* amorphous Si54H30C16 at 2.259 g/cm³: r²SCAN+rVV10 (remark: a learned potential made the glass) Young's modulus 103 GPa, mean coordination 4.01, mean bond length 2.199 Å, formation energy 0.166 eV/atom, pressure 4.2 GPa
* amorphous Zr55Y45 oxide: r²SCAN+rVV10 (remark: a learned potential made the glass) density 5.346 g/cm³, Young's modulus 134 GPa, mean coordination of the cations 6.51, mean bond length 2.212 Å, formation energy -3.75 eV/atom
* non-crystalline (La2O3)0.802(Al2O3)0.085(SiO2)0.113: r²SCAN with HSE06's shift (remark: a learned potential made the glass) theoretical Tauc gap 5.19 eV, refractive index at 633 nm 2.019
* non-crystalline (ZnO)0.691(SnO2)0.262(Al2O3)0.047: r²SCAN with HSE06's shift (remark: a learned potential made the glass) refractive index at 633 nm 2.019
* non-crystalline (HfO2)0.684(Al2O3)0.263(Ta2O5)0.053: r2SCAN (remark: a learned potential made the glass) static dielectric constant 16.3
* non-crystalline Ge13Sb15Se72 (at.%): r²SCAN with HSE06's shift (remark: a learned potential made the glass) refractive index at 1550 nm 2.805
* non-crystalline Si29S71 (at.%): r²SCAN+rVV10 (remark: a learned potential made the glass) density 1.781 g/cm³, Young's modulus 8.94 GPa, mean coordination 2.58, mean bond length 2.129 Å, formation energy -0.563 eV/atom
* non-crystalline Si0.52Al0.34B0.14O1.631N0.086: r²SCAN with HSE06's shift (remark: a learned potential made the glass) theoretical Tauc gap 6.61 eV, refractive index at 633 nm 1.534
* non-crystalline (HfO2)0.5(Al2O3)0.191(Lu2O3)0.125(SiO2)0.184: r²SCAN with HSE06's shift (remark: a learned potential made the glass) theoretical Tauc gap 5.77 eV, refractive index at 633 nm 1.885
* non-crystalline (SiO2)0.883(B2O3)0.117: r²SCAN+rVV10 (remark: a learned potential made the glass) density 2.194 g/cm³, Young's modulus 52.7 GPa, mean coordination of the cations 3.77, mean bond length 1.578 Å, formation energy -2.88 eV/atom
* non-crystalline Si58H42 (2.090 g/cc): r²SCAN with HSE06's shift (remark: a learned potential made the glass; this method failed a lab check: refractive index) refractive index at 633 nm 3.422
* non-crystalline As15Se85 (at.%): a learned potential density 4.136 g/cm³, number density 31.79 atoms/nm³, mean coordination 2.152
* non-crystalline (MgO)0.629(Al2O3)0.176(Ta2O5)0.082(SiO2)0.113: r2SCAN (remark: a learned potential made the glass) formation energy -2.977 eV/atom
* non-crystalline (SiO2)0.581(Al2O3)0.163(MgO)0.151(TiO2)0.105: r2SCAN (remark: a learned potential made the glass) static dielectric constant 5.87
* amorphous Hf37Zr32Ta31 oxide: r²SCAN with HSE06's shift (remark: a learned potential made the glass) theoretical Tauc gap 5.00 eV, refractive index at 633 nm 2.106
* non-crystalline Si38C56N6 (at.%, 2.334 g/cc): r2SCAN (remark: a learned potential made the glass) static dielectric constant 12.1
* amorphous Ge21S61Te18: r²SCAN+rVV10 (remark: a learned potential made the glass) density 3.273 g/cm³, Young's modulus 14.7 GPa, mean coordination 2.45, mean bond length 2.299 Å, formation energy -0.141 eV/atom
* non-crystalline (In2O3)0.637(Ga2O3)0.133(HfO2)0.23: r²SCAN with HSE06's shift (remark: a learned potential made the glass) refractive index at 633 nm 2.083
* non-crystalline (ZrO2)0.57(HfO2)0.27(TiO2)0.16: r²SCAN+rVV10 (remark: a learned potential made the glass) density 6.275 g/cm³, Young's modulus 141 GPa, mean coordination of the cations 6.29, mean bond length 2.095 Å, formation energy -3.62 eV/atom
* amorphous Si59Al31Ca10 oxide: r²SCAN with HSE06's shift (remark: a learned potential made the glass) theoretical Tauc gap 6.75 eV, refractive index at 633 nm 1.515
* amorphous Si58La30Ca12 oxide: r²SCAN+rVV10 (remark: a learned potential made the glass) density 3.911 g/cm³, Young's modulus 74.2 GPa, mean coordination of the cations 5.23, mean bond length 2.098 Å, formation energy -3.31 eV/atom
* non-crystalline Ge33Te40Se27 (at.%): r²SCAN with HSE06's shift (remark: a learned potential made the glass) refractive index at 1550 nm 3.547
* non-crystalline (Ga2O3)0.282(SiO2)0.385(ZnO)0.333: r²SCAN+rVV10 (remark: a learned potential made the glass) density 4.065 g/cm³, Young's modulus 83.8 GPa, mean coordination of the cations 4.22, mean bond length 1.835 Å, formation energy -2.23 eV/atom
* non-crystalline Ge25Te14Se47S14 (at.%): r²SCAN+rVV10 (remark: a learned potential made the glass) density 4.129 g/cm³, Young's modulus 15.3 GPa, mean coordination 2.51, mean bond length 2.393 Å, formation energy -0.149 eV/atom